We ran rMS-RPBEl on Mg₄Hf₄Cu₃AgZn₄ (P-43m) (remark: doubtful) and found that its DOS near EF (about ±0.4 eV) is 0.368 states/eV per atom.

We ran r2SCAN+D3(BJ) on HfZr₃S₃Se₅ (Cm) (2 GPa) and found that its mean atomic volume is 23.2 A^3/atom.

We ran DFT-r2SCAN on BaRh3Zn2 (P6/mmm) (-1.2% biaxial strain in the (0001) plane) and found that its lattice parameter a is 5.556 angstrom, its unit-cell parameter c is 3.993 angstrom, its ρ is 8.970 g/cm³, its mean distance to the closest neighbouring atom is 2.669 angstrom, its shortest Ba nearest-neighbour distance is 3.208 angstrom and its distance from Ba to its farthest first-shell neighbor is 3.421 angstrom.

When BaPbTi₂O₆ (Amm2) is calculated with DFT-PBEsol, the mean atomic volume is 12.5 A^3/atom.